Calculated properties

Q: What does r²SCAN give for a sheet of CrMoO6 (-1% biaxial strain in its plane)?
A: The mean electron mass is 0.99 electron masses.

Q: What does PBE+D3(BJ) give for NaMgP in P6_3mc ((0001) plane strained biaxially by +0.75%)?
A: The calculated band gap is 0.98 eV.